Computed values

DFT (r2SCAN) run on CdGeO3 perovskite (Pnma) finished: formation energy = -1.6 eV/atom